Computed values

In experiments on Ni (Fm-3m), the mean surface energy is 2.28 J/m² (solid-vapor surface).
Q: What does GGA-PBEsol give for the (110) face of fcc Ni (film thickness 6.2 Å) (remark: doubtful: it includes the strain energy of another functional's geometry)?
A: The surface energy is 3.11 J/m².

Q: What does vdW-DF give for the (11-20) surface of 3R-CaSi2 (R-3m) (3.8 Å film)?
A: The surface energy is 0.94 J/m².

Task: estimate the r²SCAN result for the (11-20) face of CoPtSi4 (R-3m) (film thickness 3.9 Å) (remark: doubtful: it includes the strain energy of another functional's geometry).
Answer: surface energy 1.51 J/m²

Q: What does PET-MAD-S 1.6 (machine-learned potential) give for the (010) face of CaCd4Sb4Sr (C2/m) (film thickness 7.0 Å)?
A: The surface energy is 0.59 J/m².

Q: What does MACE-MPA-0 (machine-learned potential) give for the (110) face of CdNa2Si (F-43m) (film thickness 7.4 Å)?
A: The surface energy is 0.35 J/m².

Task: estimate the GGA-PBE result for the (10-10) face of Al4Li5 (P-3m1) (film thickness 7.7 Å) (remark: doubtful: it includes the strain energy of another functional's geometry).
Answer: surface energy 0.99 J/m²

Task: estimate the LDA result for the (100) face of CoPd (Pmmn) (film thickness 9.2 Å) (remark: doubtful: it includes the strain energy of another functional's geometry).
Answer: surface energy 2.54 J/m²

Task: estimate the GGA-PBEsol result for the (0001) face of A-Gd2O3 (film thickness 17.5 Å).
Answer: surface energy 0.86 J/m²

Task: estimate the GGA-PBE result for the (100) face of PbSeSn4Te4 (I4mm) (film thickness 9.0 Å).
Answer: surface energy 0.16 J/m²

Task: estimate the r²SCAN result for the (11-20) surface of InAl2As3 (P3m1) (8.2 Å film).
Answer: surface energy 0.70 J/m²

Task: estimate the r²SCAN result for the (001) face of C49 Si2Ti (Cmcm) (film thickness 5.3 Å) (remark: doubtful: it includes the strain energy of another functional's geometry).
Answer: surface energy 1.77 J/m²

Task: estimate the GGA-PBE result for the (001) face of Mo2Si6Ti (C222) (film thickness 19.4 Å) (remark: doubtful: it includes the strain energy of another functional's geometry).
Answer: surface energy 2.13 J/m²